DFT results

Q: What does r2SCAN+U+rVV10 shifted to the HSE06 gap give for trigonal VSrCsBr₆ (space group P312)?
A: The index of refraction at 589 nm for light polarized perpendicular to the c-axis is 1.77 and the c-axis refractive index at 589 nm is 1.75.

Q: What does r2SCAN shifted to the HSE06 gap give for monoclinic Fe₂Ca₁₁N₁₀ (space group Cm)?
A: The c-axis refractive index at 589 nm is 2.47, the n(589 nm) for E ⊥ bc is 2.75 and the refractive index along the b axis at 589 nm is 2.83.

Q: What does r2SCAN+U shifted to the HSE06 gap give for Ti2(SO4)3 (space group P-1)?
A: The refractive index n at 37° from [100] (λ = 589 nm) is 1.68, the RI at 589 nm (47° from the c axis) is 1.70 and the RI at 589 nm (vibration direction 17° from b) is 1.71.

Q: What does r2SCAN shifted to the HSE06 gap give for rhombohedral SrTi₄As₆O₂₄ (space group R3̄)?
A: The index of refraction at 589 nm for light polarized perpendicular to the c-axis is 1.90 and the c-axis refractive index at 589 nm is 1.91.